First-principles data

With a mean-field microkinetic model on optB88-vdW//rev-vdW-DF2 (worse than guessing on published processes), we obtain for thermal ALD of PtSi on Si-terminated PtSi(011) (b < a < c setting) using PtCl2(CO)2 followed by SiH3N(CH3)2 (doses: 10 Pa for 2 s then 100 Pa for 10 s, with 5 s purges) (remark: this model missed its lab check; growth from the precursor alone may be false; the model has no sink for the precursor's carbon, so any that stays limits growth; some by-products' volatility is assumed; saturation is unsure, as dense layers rebuild the surface; no growth of PtSi, with solid SiC favoured; that may be false, as this functional puts deposition too far uphill) a net growth per cycle (GPC) of Pt at 200 °C of 0.068 atoms/nm² and a net growth per cycle (GPC) of Si at 200 °C of 0.068 atoms/nm².
Calculations on V_O–H complex near the a-Al2O3/a-InGa3Zn2O8 interface (a-Al2O3 side of interface 1, d = 5.2 Å) with HSE (remark: one site in one model; a lower structure may be missing; the passivant doesn't stay bonded at the defect; not checked against measurements) yield a binding energy (positive if bound) relative to interstitial H 4.1 Å into the amorphous Al2O3, Fermi level at the VBM of amorphous InGa3Zn2O8 of 0.14 eV and a H binding energy relative to interstitial H 4.1 Å into a-Al2O3, positive if bound, EF at midgap of a-InGa3Zn2O8 of 0.14 eV.
Calculations on the complex formed by an O vacancy and N incorporated on the O sublattice in corundum (aluminium oxide) (charge +2, spin 1/2, about C1 symmetry, nucleus: Al with 5 O at 1.86 to 1.97 Å and 1 N at 2.00 Å, 2.0 Å from the atom with the most spin) with PBEsol on HSE06 geometries (remark: the isotropic part lacks core polarization) yield an a_iso(²⁷Al) of -7.98 MHz and a ²⁷Al anisotropic hyperfine constant b (A∥ = a + 2b) of 2.22 MHz.
Calculations on a Ga atom (neighbours O at 1.81, 1.87 and 1.91 Å; nearest metal Zn at 2.95 Å; 1.91 Å from the defect) with the most spin in its sphere at an O vacancy (charge +1; the missing O was bonded to 1 In, 1 Ga and 1 Zn; nearest metals Ga at 1.9 Å, Zn at 2.4 Å, In at 2.5 Å, Zn at 2.9 Å and In at 3.5 Å) in amorphous InGaZnO_x (In/Ga/Zn molar ratio 4/2/3) with r²SCAN (remark: not checked against measurements; a learned potential made the glass; it may ionize in a larger cell; this method's Ga and In couplings were 30 to 70% too small in two measured radicals; the isotropic part lacks core polarization; this form is never the stable one in HSE06) yield an A_iso(⁶⁹Ga) of 2462 MHz, a ⁶⁹Ga principal hyperfine coupling (smallest in magnitude) of 2394 MHz, a principal value of A(⁶⁹Ga) with the second-largest magnitude of 2397 MHz and a largest-magnitude ⁶⁹Ga A-tensor principal component of 2596 MHz.
With r²SCAN, we obtain for interstitial H in amorphous InGaZnO4 (charge +1, as a hydroxyl whose O is bonded to Zn at 1.94 Å, In at 2.15 Å, In at 2.30 Å, with the next O 1.55 Å from H) (remark: a learned potential made the glass; this method's wavenumbers just missed their lab check) a harmonic O–H stretch wavenumber of 2718 cm-1, a R_O-H of 1.016 Å and a Bader net charge on hydrogen of 0.62 e.
With HSE06-D3(BJ)//r2SCAN+rVV10, we obtain for bis(ethylcyclopentadienyl)ruthenium adsorbed on a full inhibitor layer of methanesulfonic acid (bound by MeSO3H + NH2* → CH3SO3* + NH3; 3.4 per nm²) on NH2/NH-terminated amorphous Si3N4 (4.3 NH2/nm², 4.3 NH/nm²) (1.16 nm² surface unit cell) (remark: not checked against measurements; one patch of a glass that a learned potential made; the slab has a lower form) an adsorption energy of the intact molecule, negative when bound of -0.84 eV.
Calculations on the gas-phase dissociative ionization e⁻ + SiF(NMe2)3 → SiF(NMe2)2 + NMe2⁺ + 2 e⁻ with PBE0-D3(BJ)//ωB97X-D3(BJ) (remark: not checked against measurements; a ground state's spin is unsure; the ion is taken intact, though it has a lower isomer) yield an Eth (thermochemical, 0 K) of 12.80 eV.
Calculations on Te incorporated on the O sublattice in m-hafnium dioxide (O site with Hf coordination number 4 and average bond distance 2.20 Å, supercell moment 0 μB for charge +6, 1 μB for charge +5) with DD-r2SCAN + one-dimensional multiphonon theory with HSE06 coupling (remark: it has rearranged away from the named sites; one charge is never the lowest (negative U); an unsure charge correction; one vibration describes it poorly; the host also self-traps holes; the repulsion is overstated; such values missed their lab check badly, and real capture can be far faster) yield a σp (direct multiphonon, 300 K, q = +5) of 6.5e-24 cm².
With ωB97M-V//ωB97X-D3(BJ), we obtain for the reaction SiClBrI(g) + e⁻ → SiClBr⁺(g) + I⁻(g) + e⁻ (remark: not checked against measurements) an Eth (thermochemical, 0 K) of 7.73 eV.
Calculations on *TiI → *Ti + *I on TiSi2(021) (C49 phase, Si-terminated, a < c < b) with r2SCAN+rVV10//rev-vdW-DF2 (remark: the same calculation in rev-vdW-DF2 missed its lab check; the surface itself rearranges) yield a forward activation barrier from the adsorbed reactant of 0.85 eV.
Calculations on the prereaction complex for the ligand exchange MoO2Cl2(g) + Al(CH3)3(g) → MoO2(CH3)Cl(g) + Al(CH3)2Cl(g) (S = 0) with ωB97X-D3(BJ) yield an Al–Cl separation for the bond created by the reaction of 3.86 Å and an Al-Cl Mayer bond order (bond formed by the reaction) of 0.00.
Calculations on the aqueous oxidation of the Si-Si bond of SiH2(OH)-Si(SiH3)(GeH3)2 (a cluster model of SiGe) by peracetic acid (3 further explicit waters, etchant at 1 mol/L, multistep oxidation) with ωB97M-V/SMD//B3LYP-D4 (remark: this method missed its lab check) yield a contribution of the gas-phase electronic energy to Δ‡G at T = 25 °C of 2.1 kJ mol⁻¹, an implicit-solvent correction to the activation free energy at 25 °C of 6.8 kJ mol⁻¹, a vibrational zero-point term in the activation Gibbs energy at T = 25 °C of 7.4 kJ mol⁻¹, a thermal enthalpy contribution to ΔG‡ at 25 °C of -4.1 kJ mol⁻¹ and a -TΔS term in the Gibbs free energy barrier at 25 °C of 67.2 kJ mol⁻¹.